β-Si3N4(0001) with 6.0 OH and 6.0 NH per nm², carrying the product of O-H* + MoO2Br2 → O-MoO2Br* + HBr, reaction MoO2Br* + H2 → MoHOBr(OH)*, cell footprint 1.50 nm²
functional: ωB97M-V//r²SCAN+rVV10
remark: not checked against measurements; the reference surface relaxed to a lower form; the slab has a lower form
E_TS relative to the separated reactants: 1.62 eV
energy change of reaction from isolated reactants to adsorbed products: 0.11 eV

a (110) superlattice of rock-salt MgO and BeO, 4 and 2 cation planes in turn, stress-free, space group P21, pseudocubic axes a ≤ b
functional: PBEsol on r²SCAN+rVV10 geometries
remark: not checked against measurements
average Born effective charge of Mg along the a axis: 1.98 e
average Z*_bb(Mg): 1.98 e
mean cc component of the Born effective charge tensor of Mg: 2.01 e
average Born effective charge of Be along the a axis: 1.63 e
average Z*_bb(Be): 1.87 e
mean cc component of the Born effective charge tensor of Be: 1.78 e

B2 ScAg [Pm-3m], r2SCAN structure
functional: PBEsol + Boltzmann transport with a constant mean free path
remark: not checked against measurements
transverse orbital magnetoresistance ratio averaged over three axes for field times mean free path of 100 T nm: 0.97 %
transverse orbital magnetoresistance ratio averaged over three axes for field times mean free path of 1000 T nm: 22 %
relative resistivity change from orbital motion in a longitudinal magnetic field, averaged over three axes at Bℓ = 100 T nm: 0.42 %
relative resistivity change from orbital motion in a longitudinal magnetic field, averaged over three axes at Bℓ = 1000 T nm: 7.8 %

InGaZnO₄ in the amorphous phase, O atom (bonded to 3 In and 1 Zn; 2.53 Å from the defect) at an O vacancy holding one H (charge -1; as H on metal; the missing O was bonded to 3 In and 1 Zn; nearest metals Zn at 1.7 Å, In at 2.0 Å, In at 2.3 Å, In at 2.3 Å and Zn at 3.0 Å)
functional: r2SCAN
remark: such values missed their lab check; a learned potential made the glass; it may ionize in a larger cell; metals trap two of the electrons, and in HSE06 such forms are almost never as stable as charge +1; the sign means little, as η is near 1
electric quadrupole coupling constant C_Q of the O-17 nucleus: -1.79 MHz
quadrupole asymmetry parameter η: 0.97

C₂H₅* ⟶ CH₃CH* + H* at the Ni-terminated (100) facet of δ-phase Ni₂Si (lattice constants b < a < c)
functional: optB88-vdW//rev-vdW-DF2
remark: the same calculation in rev-vdW-DF2 missed its lab check
forward barrier E_a,fwd, referenced to the adsorbed reactant: 0.69 eV

bare Ru(0001) versus amorphous HfO2 with 6.7 OH per nm², initial uptake of tetrakis(dimethylamido)hafnium after the inhibitor benzaldehyde (100 Pa; a full layer wherever it stays), precursor at 10 Pa
functional: transition-state theory on rev-vdW-DF2//r²SCAN+rVV10 (no better than guessing on published processes)
remark: this method missed its lab check on sticking probabilities; first steps on ideal surfaces, not a film's selectivity; one patch of a glass that a learned potential made; this approach missed its lab check on selectivity; uptake on Ru(0001) may be too high
log10 of the uptake rate ratio of Ru(0001) to HfO₂ at 150 °C: -5.9
log10 of the uptake rate ratio of Ru(0001) to HfO₂ at 250 °C: -6.8
log10 of the uptake rate ratio of Ru(0001) to HfO₂ at 350 °C: -7.2

Br adsorbed on clean Ir(111), coverage 15.7 nm⁻², removal of one surface atom as IrBr3(g), simulation cell with a 0.76 nm² cross-section parallel to the surface
functional: r²SCAN+rVV10
remark: not checked against measurements; a rebuilt layer, which a real surface needn't reach; an upper bound
energy required for removal at the least strongly held site found, any ligands being taken from the surface: 3.84 eV

reaction of the silicon oxynitride model cluster Si(NH₂)₃-OSiH₃ with aqueous OH⁻ to break the Si–O bond, 3 additional explicit H₂O, etchant at 1 mol L⁻¹, associative reaction path
functional: ωB97M-V/SMD//B3LYP-D4
remark: this method missed its lab check; the change with temperature is unreliable
Δ‡G at 80 °C (greatest increase from the reactants or any preceding local minimum): 78.9 kJ/mol
log10 of the Eyring rate constant per bond (s⁻¹) at 80 °C and 1 M etchant: 1.2

aqueous cleavage of the Si-O bond of C8H24O4Si4 (SMILES C[Si]1(C)O[Si](C)(C)O[Si:1](C)(C)[O:2][Si](C)(C)O1, between its mapped atoms) by acid hydrolysis with H3O⁺, 3 additional explicit H₂O, etchant at 1 mol L⁻¹, associative reaction path
functional: ωB97M-V/C-PCM//B3LYP-D4
remark: this method missed its lab check; probably too high, as the hydronium must stay beside the bond
Gibbs free energy of association of the separated reactants into the reactant complex at 25 °C: 34.6 kJ/mol
ΔG(INT) vs. separated reactants (adduct, 25 °C): 93.7 kJ/mol
Gibbs free energy ΔG at 25 °C of the second transition state, in which the Si–O bond breaks and H is transferred, referenced to infinitely separated reactants: 99.5 kJ/mol
ΔG of the product complex vs. separated reactants (25 °C): 49.2 kJ/mol

pristine Cu(111), reaction [CH3S]* + Hf(NMe2)4 → NMe2* + [CH3S]Hf(NMe2)3 (Hf(NMe2)4 = tetrakis(dimethylamido)hafnium) at a full inhibitor layer of methanethiol (bound by MeSH → CH3S* + ½ H2; 6.1 per nm²), surface cell area 1.48 nm², p = 10 Pa
functional: transition-state theory on r²SCAN+rVV10
remark: not checked against measurements; a lower path may exist; an unconfirmed saddle; with estimated vibrations
log10 of the first-order pre-exponential factor for reaction of the adsorbed species in s⁻¹ at 250 °C: 9.9
log10 of the first-order rate constant for reaction of the adsorbed species, in s⁻¹, at 250 °C: -11.4

the reaction Rh(Cp)* → Rh(cyclo[CCHCHCHCH])* + H* on Rh(211)
functional: RPBE//rev-vdW-DF2
remark: this method puts whole depositions too far uphill
surface reaction energy ΔE, each adsorbate in its own cell: 0.36 eV

anatase TiO2 with 1 Te for Ti in 8 formula units, stress-free, space group Cm, the ideal anatase cell's axes a ≤ b, single domain at 0 K and fixed strain
functional: PBEsol
remark: the same calculation in r2SCAN+rVV10 missed its lab check; functionals disagree on whether it's polar; the cell is polar, so this may be a frozen ferroelectric's response; the gap is narrow, which makes responses unsure
smallest principal static dielectric constant ε_s,min: 31.1
middle eigenvalue of ε_static: 87.5
static dielectric constant ε_s (largest principal component): 89.8

gas-phase reaction Zr(NMe2)4(NH2Me) → Zr(NMe2)4 + MeNH2
functional: PBE0-D3(BJ)
remark: not checked against measurements
bond dissociation enthalpy at 298 K: 51.3 kJ/mol
ΔS_rxn at 298 K and 1 bar: 167 J/(mol K)

the reaction Zn(C2H5)* + H* → Zn* + C2H6* on W(110)
functional: optB88-vdW//rev-vdW-DF2
remark: the same calculation in rev-vdW-DF2 missed its lab check; a lower path, on which other bonds change too, may exist
activation energy relative to the separately adsorbed reactants: 1.53 eV

isolated slab with 6 metal-atom layers built from bulk ferroelectric Pca21 HfO₂ in the (001) orientation, bulk P ∥ c, 1×2 cell, 2 × [OH⁻(ads) on the +P face, H⁺(ads) on the −P face] + 1 Be_Hf + 1 V_O per 52 Å² cell, central layers doped
functional: r²SCAN+rVV10
remark: not checked against measurements; the doped film is only metastable; sensitive to the arrangement of H; the k-mesh can miss a band edge
ionisation potential at the positive polar surface: 6.86 eV
ionization energy of the negative polar surface: 5.28 eV
EA of the positively polarized surface: 3.26 eV
electron affinity χ of the negatively poled surface: 1.69 eV
calculated E_gap (counting any surface states): 3.6 eV

2-atom indium cluster on the (0001) surface of ruthenium, lowest-energy flat-lying configuration
functional: r²SCAN+rVV10
remark: the program warned about an electronic state
minimum In–In distance within the cluster: 3.12 Å
shortest distance to a surface Ru atom: 2.77 Å
cluster net charge from Bader analysis: 0.62 e
net spin magnetisation of the cluster by Hirshfeld partitioning: 0.0 μB
adhesion energy of the cluster to the support, without cluster relaxation energy (positive = attractive): 5.69 eV